DFT results

r2SCAN+D3(BJ) run on C₄H₈N₃O₄As [P1, No. 1], at a pressure of 0.5 GPa finished: V/N = 9.3 A^3/atom